Simulation summary

With DFT (PBEsol), we obtain for LiFeP in P4/nmm a compression modulus of 83 GPa.
With r2SCAN, for the best-conducting or the mean polarisation, we obtain for Ca2PrRh in Cmcm, #63 (remark: above a zero of ε1 at 0.23 eV that is too damped to count) a lowest plasmon energy for the electric field along the most conductive direction or averaged over directions of 9.24 eV.
Calculations on Sc$_{3}$Sb$_{2}$Se in Immm with r2SCAN meta-GGA yield a magnetic moment per atom of 0.00 μB/atom.
With r2SCAN meta-GGA, we obtain for a (010)-oriented KCuZrTe$_{3}$ surface in Cmcm a surface energy σ of 0.24 J m⁻².
Calculations on Na$_{2}$Se$_{2}$O$_{7}$ in P-1 with HSE06 hybrid DFT yield a calculated min. direct gap of 5.27 eV.
With r2SCAN+rVV10, we obtain for SrZnSbF in P4/nmm a crystallographic density D$_{x}$ of 5.69 g/cc, an E$_{hull}$ (compound itself excluded from the hull) of -18 meV per atom and a cohesive energy (E$_{coh}$) of 3.82 eV atom⁻¹.
Calculations on BiCu$_{3}$O$_{6}$ in Cmmm with r2SCAN, with independent particles yield an imaginary part of the film's refractive index at 248 nm of 1.01 and a real part of the film's complex refractive index at 248 nm of 1.68.
Calculations on Mg$_{2}$ZnS$_{3}$ in Cmc2$_{1}$ with r2SCAN meta-GGA yield a modulus of rigidity of 24 GPa and a modulus of elasticity of 65 GPa.
Calculations on α-sodium aluminium hydride (temperature: 300) with Boltzmann equation in PET-OMat, on a structure that the potential relaxed and DFT didn't yield a relative coherence contribution to the lattice thermal conductivity at 300 K (BTE, machine-learned potential) of 17.00 %, a four-phonon scattering rate normalized to the total rate for heat-carrying phonons at 300 K (BTE with MLP force constants) of 18.0 %, a κ-weighted median phonon MFP (MLIP, BTE, 300 K) of 4.4 nm, a lattice thermal conductivity along the a axis at 300 K from the Boltzmann transport equation with a machine learning interatomic potential of 2.30 W/m·K, a lattice contribution to the thermal conductivity along b at 300 K (Boltzmann transport, ML interatomic potential) of 2.30 W/m·K and a MLIP-based BTE lattice thermal conductivity along c at 300 K of 1.77 W/m·K.
With r2SCAN+rVV10, for the best-conducting or the mean polarisation, we obtain for Bi$_{3}$SbTe$_{2}$ in C2/c a lowest plasmon energy for the electric field along the most conductive direction or averaged over directions of 5.50 eV.
Calculations on a (011)-oriented CsNdHgSe$_{3}$ surface in Cmcm with r2SCAN meta-GGA yield a surface energy σ of 0.33 J m⁻².
Calculations on Ni$_{4}$Al in I4/m with r2SCAN meta-GGA yield a crystallographic density D$_{x}$ of 7.97 g/cc, an E$_{hull}$ (compound itself excluded from the hull) of 49 meV per atom, a cohesive energy (E$_{coh}$) of 4.72 eV atom⁻¹ and a D(E$_{F}$) of 0.86 per eV per atom.